Calculated properties

With r2SCAN-D4//ωB97X-D3(BJ), we obtain for the gas-phase ion-pair formation e⁻ + TiCp(OMe)3 → Ti(OMe)3⁺ + Cp⁻ + e⁻ (remark: not checked against measurements) a 0 K thermochemical threshold energy of 7.79 eV.
With B2GP-PLYP-D3(BJ)//ωB97X-D3(BJ), we obtain for the gas-phase dissociative ionization e⁻ + W(tBu)F5 → W(tBu)F4⁺ + F + 2 e⁻ (remark: not checked against measurements) a 0 K thermochemical threshold energy of 12.03 eV.
Calculations on the dissociative (e,2e) reaction of gas-phase ZnBrI leading to neutral ZnBr and the I⁺ ion with B2GP-PLYP-D3(BJ)//ωB97X-D3(BJ) (remark: not checked against measurements) yield a 0 K thermochemical threshold energy of 13.46 eV.
Calculations on electron-impact ion-pair formation from gas-phase BOF2 giving BOF⁺ and F⁻ with CCSD(T)//ωB97X-D3(BJ) (remark: not checked against measurements) yield a 0 K thermochemical threshold energy of 12.82 eV.
Calculations on the gas-phase dissociative ionization e⁻ + Al(SiH3)Cl2 → AlCl2 + SiH3⁺ + 2 e⁻ with CCSD(T)//ωB97X-D3(BJ) (remark: not checked against measurements) yield a 0 K thermochemical threshold energy of 11.13 eV.
With PBE0-D3(BJ)//ωB97X-D3(BJ), we obtain for the gas-phase dissociative ionization e⁻ + BCl2(NEtMe) → BCl(NEtMe)⁺ + Cl + 2 e⁻ (remark: not checked against measurements) a 0 K thermochemical threshold energy of 11.40 eV.
With ωB97M-V//ωB97X-D3(BJ), we obtain for the gas-phase dissociative electron attachment e⁻ + SiHMeCl2 → SiHMeCl⁻ + Cl (remark: not checked against measurements) a 0 K thermochemical threshold energy of 3.20 eV.
With B2GP-PLYP-D3(BJ)//ωB97X-D3(BJ), we obtain for electron-impact ion-pair formation from gas-phase Si2HCl5 giving Si(SiCl3)Cl2⁺ and H⁻ (parent molecule: pentachlorodisilane) (remark: not checked against measurements) a 0 K thermochemical threshold energy of 10.65 eV.
Calculations on electron-impact ion-pair formation from gas-phase PtF4 giving PtF3⁺ and F⁻ with ωB97M-V//ωB97X-D3(BJ) (remark: not checked against measurements; a ground state's spin is unsure) yield a 0 K thermochemical threshold energy of 11.29 eV.
With ωB97M-V//ωB97X-D3(BJ), we obtain for the gas-phase dissociative electron attachment e⁻ + Ir(allyl)(CO)3 → Ir(CO)3⁻ + allyl (remark: not checked against measurements) a 0 K thermochemical threshold energy of 0.47 eV.
With PBE0-D3(BJ)//ωB97X-D3(BJ), we obtain for the gas-phase dissociative ionization e⁻ + OsOF2 → OsOF + F⁺ + 2 e⁻ (remark: not checked against measurements) a 0 K thermochemical threshold energy of 22.20 eV.
With PBE0-D3(BJ)//ωB97X-D3(BJ), we obtain for the gas-phase dissociative electron attachment e⁻ + Zn(MeCp)2 → Zn(MeCp)⁻ (rearranged) + MeCp (remark: not checked against measurements) a 0 K thermochemical threshold energy of 0.66 eV.
Calculations on the gas-phase dissociative electron attachment e⁻ + Si(nPr) → Si + nPr⁻ with B2GP-PLYP-D3(BJ)//ωB97X-D3(BJ) (remark: not checked against measurements) yield a 0 K thermochemical threshold energy of 2.91 eV.
Calculations on the gas-phase dissociative ionization e⁻ + GeMe(OMe)2 → GeMe(OMe) + OCH3⁺ (rearranged) + 2 e⁻ with r2SCAN-D4//ωB97X-D3(BJ) (remark: not checked against measurements) yield a 0 K thermochemical threshold energy of 9.58 eV.
Calculations on the gas-phase dissociative electron attachment e⁻ + HfMeF3 → HfMeF2⁻ + F with ωB97M-V//ωB97X-D3(BJ) (remark: not checked against measurements) yield a 0 K thermochemical threshold energy of 6.23 eV.
With CCSD(T)//ωB97X-D3(BJ), we obtain for the dissociative (e,2e) reaction of gas-phase MoOCl(NH2) leading to neutral MoCl(NH2) and the O⁺ ion (remark: not checked against measurements; some of this molecule's thresholds have a large triples correction; a ground state's spin is unsure) a 0 K thermochemical threshold energy of 20.10 eV.